DFT results

[r²SCAN] WPd3 [Pm-3n]: electronic density of states near the Fermi level (within about 0.2 eV) = 0.338 states/eV per atom, Hill-averaged shear modulus GH = 70.02 GPa, isotropic Young's modulus in the Voigt–Reuss–Hill (VRH) scheme = 191.6 GPa, elastic constant C11 = 460.8 GPa, elastic constant C12 = 131.9 GPa, elastic constant C44 = 36.16 GPa
[rMS-RPBEl] PdCr2Te4 [C2/m] (remark: not the ground state): electronic density of states near the Fermi level (within about 0.2 eV) = 0.458 states/eV per atom, spin polarization near EF = 8.24 %, maximum local spin moment = 3.088 μ_B
[r2SCAN+D3(BJ)] Pd2Te3 [R-3m] (remark: doubtful): electronic density of states near the Fermi level (within about 0.2 eV) = 0.373 states/eV per atom
[HSE06] Ni2AuZn [I4/mmm] (remark: doubtful: the average over energy may be far from the value at the Fermi level itself, and can even change the other way): electronic density of states near the Fermi level (within about 0.2 eV) = 0.342 states/eV per atom
[HSE06] Co2NiPd [P4/nmm]: electronic density of states near the Fermi level (within about 0.2 eV) = 0.378 states/eV per atom, spin polarization near EF = -43.75 %, maximum local spin moment = 2.232 μ_B
[PBEsol+SOC] Al3Cu4 [I4/mmm]: electronic density of states near the Fermi level (within about 0.2 eV) = 0.197 states/eV per atom
[r²SCAN] Mg2Pt2ZnIn [P-4m2], at 4 GPa: electronic density of states near the Fermi level (within about 0.2 eV) = 0.389 states/eV per atom
[HSE12] TiAu4 [I4/m], +3% uniaxial strain along [110], other dimensions held: electronic density of states near the Fermi level (within about 0.2 eV) = 0.248 states/eV per atom, strain energy per atom = 8.776 meV per atom, σ (uniaxial, tension positive) = 5.324 GPa
[HSE06] Sr2ZrTaO6 [Fm-3m], lattice parameters set to Ba2ZrTaO6 values: electronic density of states near the Fermi level (within about 0.2 eV) = 0.185 states/eV per atom, Hill-averaged shear modulus GH = 76.26 GPa, isotropic Young's modulus in the Voigt–Reuss–Hill (VRH) scheme = 196.1 GPa, elastic constant C11 = 309.8 GPa, elastic constant C12 = 74.10 GPa, elastic constant C44 = 56.59 GPa
[HSE06] NiPt3Te4 [Fmmm]: electronic density of states near the Fermi level (within about 0.2 eV) = 0.058 states/eV per atom
[optPBE-vdW] Nb3GaN [Cmcm], +1.6% (001) biaxial strain, out-of-plane dimension fixed: electronic density of states near the Fermi level (within about 0.2 eV) = 0.506 states/eV per atom
[r2SCAN-L] BaMoH6 [R-3m]: electronic density of states near the Fermi level (within about 0.2 eV) = 0.142 states/eV per atom, spin polarization near EF = 11.65 %, maximum local spin moment = 2.218 μ_B
[optB88-vdW] TaNi [Pm-3m]: electronic density of states near the Fermi level (within about 0.2 eV) = 1.372 states/eV per atom
[AM05] MnFePtNi [Pmmm]: electronic density of states near the Fermi level (within about 0.2 eV) = 1.266 states/eV per atom, spin polarization near EF = 25.23 %, maximum local spin moment = 2.630 μ_B
[PBEsol+SOC] MnPd6Au2 [C2/m]: electronic density of states near the Fermi level (within about 0.2 eV) = 0.879 states/eV per atom, maximum local spin moment = 3.875 μ_B, largest absolute orbital contribution to an atom's magnetic moment = 0.013 μ_B
[PBEsol] Ag7Cu3 [C2/m], under 8 GPa pressure: electronic density of states near the Fermi level (within about 0.2 eV) = 0.252 states/eV per atom
[r²SCAN] PdNiCu3 [C2/c]: electronic density of states near the Fermi level (within about 0.2 eV) = 0.557 states/eV per atom
[HSE06] Sc4PdPt2Ga [R-3m], +0.75% strain applied along the [0001] axis: electronic density of states near the Fermi level (within about 0.2 eV) = 0.468 states/eV per atom, strain energy per atom = 0.506 meV per atom, σ (uniaxial, tension positive) = 1.119 GPa
[PBEsol] TiIr3Ga2 [P4/mmm], at 5 GPa: electronic density of states near the Fermi level (within about 0.2 eV) = 0.404 states/eV per atom, Hill-averaged shear modulus GH = 101.7 GPa, isotropic Young's modulus in the Voigt–Reuss–Hill (VRH) scheme = 271.2 GPa, elastic constant C13 = 223.6 GPa, elastic constant C33 = 355.8 GPa, elastic constant C44 = 110.1 GPa
[SCAN+rVV10] Hf6VSb2 [P-62m], applied [1-100]–[0001] shear of +3.6%: electronic density of states near the Fermi level (within about 0.2 eV) = 0.759 states/eV per atom
[r²SCAN] IrPt2PdSi4 [Pm], biaxially strained by +2% in the (010) plane: electronic density of states near the Fermi level (within about 0.2 eV) = 0.213 states/eV per atom, strain energy per atom = 9.072 meV per atom, average in-plane normal stress (+ tensile, − compressive) = 4.560 GPa
[r2SCAN+SOC] La2Ni4Sb2CN [C2/m], +0.75% strain applied along the [010] axis: electronic density of states near the Fermi level (within about 0.2 eV) = 0.674 states/eV per atom
[r²SCAN] Ag5PdAl [P1], at 4 GPa: electronic density of states near the Fermi level (within about 0.2 eV) = 0.289 states/eV per atom
[HSE06] SnSiTe3 [P-31m], +1.5% biaxial strain in the (0001) plane, other dimensions held: electronic density of states near the Fermi level (within about 0.2 eV) = 0.346 states/eV per atom
[SOGGA] CuIrCoSn [F-43m]: electronic density of states near the Fermi level (within about 0.2 eV) = 0.607 states/eV per atom, average vF = 3.646 10⁵ m/s
[vdW-DF-cx] LaPd3Ge [Imma]: electronic density of states near the Fermi level (within about 0.2 eV) = 0.546 states/eV per atom
[LDA] Ru3NiAl6 [Amm2]: electronic density of states near the Fermi level (within about 0.2 eV) = 0.373 states/eV per atom
[PBEsol] Rh2Al2Si [P-3m1], on the lattice of Co2Al2Si: electronic density of states near the Fermi level (within about 0.2 eV) = 0.334 states/eV per atom, Hill-averaged shear modulus GH = 107.6 GPa, isotropic Young's modulus in the Voigt–Reuss–Hill (VRH) scheme = 291.4 GPa, elastic constant C11 = 469.6 GPa, elastic constant C12 = 293.1 GPa, elastic constant C13 = 238.9 GPa
[TPSS] Ge6Si3C [R3m]: electronic density of states near the Fermi level (within about 0.2 eV) = 0.056 states/eV per atom
[HISS] UIn3 [Pm-3m] (remark: not the ground state): electronic density of states near the Fermi level (within about 0.2 eV) = 0.340 states/eV per atom, spin polarization near EF = -23.36 %, maximum local spin moment = 2.731 μ_B; vs expt.: ordered moment 1 μB (AuCu3 type, for U, neutron diffraction or Mössbauer)
[r²SCAN] CaScAl6 [P4/mmm], biaxially strained by -1.5% in the (001) plane: electronic density of states near the Fermi level (within about 0.2 eV) = 0.321 states/eV per atom, strain energy per atom = 5.167 meV per atom, average in-plane normal stress (+ tensile, − compressive) = -2.978 GPa
[optB88-vdW] ordered Nb3In0.5Ga0.5 [Pm-3], +2.4% strain applied along the [111] axis (remark: doubtful: the cells may differ in a second way, such as a distortion that only some of them made, so their differences needn't come from the stated change): electronic density of states near the Fermi level (within about 0.2 eV) = 1.349 states/eV per atom